orthorhombic Mg<sub>2</sub>PtO<sub>4</sub> (No. 55) by MACE-MPA-0 (machine-learned potential) => frequency of the lowest Γ-point optical mode (negative values denote imaginary frequencies) 85.61 cm^-1
trigonal Rb<sub>2</sub>LiAlF<sub>6</sub> (No. 164), -2% (11-20) biaxial strain by DD-PBE0+SOC => computed minimum direct energy gap 13.24 eV